At the r²SCAN (VASP, relaxed, arrangements: 3) level, the Si hop via Si0–Si2+–O at the (001) Si/SiO2 interface (model B, strain ε = +1.4%, entry 46, d_Si–Si = 2.34 Å, θ_Si–O–Si = 150°) shows an energy of formation relative to the atom in the silicon crystal of 4.43 eV.